First-principles data

Crystal	Case	Method	Remark	Result
Ir(CH2CHCH2)3/(CH3)3CNH2 thermal ALD process for Ir on Ir(111)	doses: 10 Pa for 2 s then 100 Pa for 10 s, with 5 s purges	a mean-field microkinetic model on RPBE//rev-vdW-DF2 (worse than guessing on published processes)	this model missed its lab check; the precursor already loosens a ligand as it lands; the model has no sink for the precursor's carbon, so any that stays limits growth; no growth of Ir; that may be false, as this functional puts deposition too far uphill	net Ir GPC at 100 °C 0.00 atoms/nm²; net Ir GPC at 200 °C 0.00 atoms/nm²
thermal ALD of IrSi on Si-terminated IrSi(011) (axes b < a < c) from Ir(C2H4)2Cp, then SiH4	doses: 10 Pa for 2 s then 100 Pa for 10 s, with 5 s purges	a mean-field microkinetic model on RPBE//rev-vdW-DF2 (worse than guessing on published processes)	this model missed its lab check; growth from the precursor alone may be false; the model has no sink for the precursor's carbon, so any that stays limits growth; no growth of IrSi; that may be false, as this functional puts deposition too far uphill	net Ir GPC at 200 °C 0.00 atoms/nm²; net Si GPC at 200 °C 0.00 atoms/nm²; net Ir GPC at 300 °C 0.00 atoms/nm²; net Si GPC at 300 °C 0.00 atoms/nm²; net Ir GPC at 400 °C 0.00 atoms/nm²; net Si GPC at 400 °C 0.00 atoms/nm²